First-principles data

Formula  Space group  System  Functional  Remark  Result
tetragonal Ni2PdPtSi2  P4mm, no. 99  -  DFT-LDA  -  density of states within about 0.4 eV of the Fermi energy 0.181 states/eV per atom
hexagonal GaHf3N2  P63/mmc, no. 194  -  DFT (r2SCAN)  -  density of states within about 0.4 eV of the Fermi energy 0.339 states/eV per atom
InNZr2 MAX phase  -  -  hybrid DFT (HSE06)  -  density of states within about 0.4 eV of the Fermi energy 0.323 states/eV per atom
tetragonal Ga4Pt3SnSr2  P-4m2, no. 115  neutral gallium vacancy (site 1 of 3), 30-site supercell  SOGGA  -  density of states within about 0.4 eV of the Fermi energy 0.442 states/eV per atom
tetragonal Au3TiZn2  P4/mmm, no. 123  lithium dopant on a zinc site, 1 of 8 replaced  TASK  -  density of states within about 0.4 eV of the Fermi energy 0.387 states/eV per atom; spin polarisation in the vicinity of the Fermi level 18.89 %; net magnetic moment of the simulation cell (spin only) 5.554 μB; largest atomic spin magnetic moment 1.129 μB
Ti2C  I41/amd  Zn substituting for Ti, 1 in 16  rMS-RPBEl  -  density of states within about 0.4 eV of the Fermi energy 0.562 states/eV per atom
hexagonal C2GaNb4P  P-6m2, no. 187  tin dopant on a gallium site, 1 of 4 replaced  HISS  -  density of states within about 0.4 eV of the Fermi energy 0.307 states/eV per atom
CaScSn6  P4/mmm  Hf substituting for Ca, 1 in 4  DFT (PBEsol)  -  density of states within about 0.4 eV of the Fermi energy 0.514 states/eV per atom
Sr2Ni9Ga  Cmmm  Cd substituting for Ga, 1 in 4  DFT (r2SCAN)  -  density of states within about 0.4 eV of the Fermi energy 0.988 states/eV per atom; spin polarisation in the vicinity of the Fermi level -54.38 %; net magnetic moment of the simulation cell (spin only) 12.84 μB; largest atomic spin magnetic moment 0.626 μB
monoclinic C7HfNb2Ta4  C2/m, no. 12  neutral tantalum vacancy (site 2 of 2), 28-site supercell  hybrid DFT (HSE06)  -  density of states within about 0.4 eV of the Fermi energy 0.207 states/eV per atom
orthorhombic nickel monosilicide (NiSi)  Pmmn, no. 59  cobalt dopant on a nickel site, 1 of 16 replaced  r2SCAN+rVV10  -  density of states within about 0.4 eV of the Fermi energy 0.234 states/eV per atom
tetragonal Ag3Cu5  P4mm, no. 99  -  DFT (r2SCAN)  -  density of states within about 0.4 eV of the Fermi energy 0.276 states/eV per atom
tetragonal InMn3Pd4  I4/mmm, no. 139  cadmium dopant on an indium site, 1 of 4 replaced  DFT (PBEsol)  -  density of states within about 0.4 eV of the Fermi energy 0.402 states/eV per atom; spin polarisation in the vicinity of the Fermi level 2.13 %; net magnetic moment of the simulation cell (spin only) 0.360 μB; largest atomic spin magnetic moment 3.969 μB
monoclinic Sb2TaZr5  C2/c, no. 15  neutral antisite antimony on the tantalum sublattice, 32-site supercell  HSE12s  -  density of states within about 0.4 eV of the Fermi energy 0.632 states/eV per atom
Ti4BN2  Cmcm  C substituting for B, 1 in 6  HISS  -  density of states within about 0.4 eV of the Fermi energy 0.264 states/eV per atom
orthorhombic CoNiSi  Pnma, no. 62  chromium dopant on a silicon site, 1 of 8 replaced  HSE12  doubtful: the average over energy may be far from the value at the Fermi level itself, and can even change the other way  density of states within about 0.4 eV of the Fermi energy 0.303 states/eV per atom
Sc4IrCu2In  R-3m  neutral In vacancy, 32-atom cell  DFT (r2SCAN)  -  density of states within about 0.4 eV of the Fermi energy 0.621 states/eV per atom
tetragonal HfNiRhZn  I-4m2, no. 119  zirconium dopant on a hafnium site, 1 of 8 replaced  hybrid DFT (HSE06)  -  density of states within about 0.4 eV of the Fermi energy 0.292 states/eV per atom
LaY2In6  P6/mmm  neutral Y vacancy, 27-atom cell  hybrid DFT (HSE06)  -  density of states within about 0.4 eV of the Fermi energy 0.447 states/eV per atom
MgTaOs2  P4/mmm  -  MS0  -  density of states within about 0.4 eV of the Fermi energy 0.619 states/eV per atom
monoclinic BBa2Pd6Sb  C2/m, no. 12  -  MS0  -  density of states within about 0.4 eV of the Fermi energy 0.492 states/eV per atom
cubic HfNiPtZn  F-43m, no. 216  titanium dopant on a hafnium site, 12.5% Ti doping  hybrid DFT (HSE06)  -  density of states within about 0.4 eV of the Fermi energy 0.473 states/eV per atom
tetragonal Ba2PSb2Sc2  I4/mmm, no. 139  neutral antisite scandium on the antimony sublattice, 35-site supercell  TM  -  density of states within about 0.4 eV of the Fermi energy 0.927 states/eV per atom
orthorhombic BrClCo2Te2  Pmm2, no. 25  -  rVV10  doubtful  density of states within about 0.4 eV of the Fermi energy 0.885 states/eV per atom
Zr2PtNiGe4  Pm  neutral Ni-on-Ge antisite (next to 3 Ge, 2 Ni, 1 Pt and 3 Zr), 32-atom cell  DFT (PBEsol)  -  density of states within about 0.4 eV of the Fermi energy 0.477 states/eV per atom
tetragonal ditungsten boride (W2B)  I4/mcm, no. 140  -  DFT-LDA  -  density of states within about 0.4 eV of the Fermi energy 0.551 states/eV per atom
tetragonal CuInPd2  P4/mmm, no. 123  neutral boron interstitial, 32-site supercell  DFT (PBEsol)  -  density of states within about 0.4 eV of the Fermi energy 0.294 states/eV per atom
triclinic P3Se2TeY6  P-1, no. 2  arsenic dopant on a phosphorus site (site 2 of 2), 1 of 9 replaced  hybrid DFT (HSE06)  -  density of states within about 0.4 eV of the Fermi energy 0.278 states/eV per atom
Ti  P6/mmm  -  WC  -  density of states within about 0.4 eV of the Fermi energy 1.197 states/eV per atom
tetragonal NbNi9Si2  P4/mmm, no. 123  antimony dopant on a silicon site, 1 of 8 replaced  BLYP  -  density of states within about 0.4 eV of the Fermi energy 0.559 states/eV per atom
A15 Cr3Rh  Pm-3n, no. 223  iron dopant on a rhodium site, 1 of 8 replaced  DFT (r2SCAN)  doubtful  density of states within about 0.4 eV of the Fermi energy 0.671 states/eV per atom; spin polarisation in the vicinity of the Fermi level 6.79 %; net magnetic moment of the simulation cell (spin only) 1.875 μB; largest atomic spin magnetic moment 3.066 μB
rhombohedral La2RuSi  R3m, no. 160  neutral boron interstitial, 28-site supercell  rev-vdW-DF2  doubtful: the average over energy may be far from the value at the Fermi level itself, and can even change the other way  density of states within about 0.4 eV of the Fermi energy 0.959 states/eV per atom